| Crystal | Symmetry | System | Method | Remark | Surface energy [J m⁻²] |
|---|---|---|---|---|---|
| Tl2MgNiAl10F36 | P-1 | (001) surface | r²SCAN | perhaps lowered by a distortion | 0.81 |
| orthorhombic Be2NOF5 (101) surface | P2_12_12_1 | - | r2SCAN+rVV10 | - | 0.42 |
| orthorhombic NO2F (201) surface | Cmcm | - | r2SCAN+rVV10 | - | 0.11 |
| Ba2YAg5S6 | C2/m | (10-1) surface | r²SCAN | - | 0.51 |
| trigonal Sn3Te2Se (01-13) surface | P3m1 | - | r2SCAN+rVV10 | - | 0.35 |
| P2Te2S | R-3m | (11-26) surface | r2SCAN+rVV10 | perhaps lowered by a distortion | 0.22 |
| monoclinic Li2MgNb4O8 (001) surface | P2/m | - | r²SCAN | may be polar | 1.88 |
| LiGa2Al | P4/mmm | (212) surface | r²SCAN | - | 0.75 |
| trigonal MgBeBN (01-11) surface | P-3m1 | - | r²SCAN | - | 1.56 |
| monoclinic CuB3SeS3 (101) surface | C2/m | - | r²SCAN | - | 0.48 |
| rhombohedral MgMo3Te4I4 (10-11) surface | R3m | - | r2SCAN+rVV10 | may be polar | 0.50 |
| orthorhombic Y3Ta3NiOsIr4Sb6 (010) surface | Pmm2 | no spin | r²SCAN | - | 1.57 |
| tetragonal Nd3Bi2O2 (105) surface | I4/mmm | - | r2SCAN+rVV10 | - | 0.80 |
| tetragonal Mo4ReSi3 (411) surface | I4/mcm | - | r²SCAN | - | 2.50 |
| cubic Ir6Zn2B (311) surface | Fm-3m | - | r²SCAN | - | 2.33 |
| LaCu2BS4 | P3121 | (10-11) surface | r²SCAN | - | 0.64 |